crystal, symmetry, case, functional, remark, atomic spin population (Voronoi partitioning) [electrons]
HfO2, Pca21, "Ta-Zr pair (Ta_Hf–Zr_Hf), charge 0, spin 1/2, about C1 symmetry, nucleus: Ta with 7 O at 2.02 to 2.26 Å, part of the defect and with the most spin", PBEsol on HSE06 geometries, the electron may be partly the host's own, 0.580
4H-SiC, -, "Ti-C pair (Ti_Si–C_i), 4H polytype, charge +1, spin 1/2, on the quasi-cubic site of Si, about Cs symmetry, nucleus: Si with 4 C at 1.78 to 1.86 Å, 2.79 Å from the atom with the most spin", PBEsol on HSE06 geometries, this charge is never the stable one, 0.044